interstitially incorporated Ni in amorphous Ta3N5 (charge +3, Fermi level at mid-gap, mean over cells' lowest sites) was studied in r2SCAN (remark: not checked against measurements; a learned potential made the glass), where its E_sol vs. bulk Ni equals -0.31 eV and its solution energy relative to an isolated Ni atom equals -4.90 eV.